DFT results

According to PBE0-D3(BJ)//ωB97X-D3(BJ), the gas-phase ligand exchange WH2Cp2 + AlCl3 → WH2CpCl + AlCpCl2 (remark: not checked against measurements; DFT didn't confirm the whole path) has an enthalpy change at 298 K from the separated reactants to the singlet activated complex of step 1 of 2 of 35.0 kJ/mol.
At the r2SCAN-D4//ωB97X-D3(BJ) level, the vapor-phase ligand-transfer reaction Ir(acac)(CO)₂ + SiH₂I₂ → IrI(CO)₂ + SiH₂IOC(CH₃)(CHC(CH₃)(O)) (acac: acetylacetonate) (remark: not checked against measurements) shows an enthalpy change at 298 K from the separated reactants to the singlet activated complex of step 1 of 2 of 75.3 kJ/mol.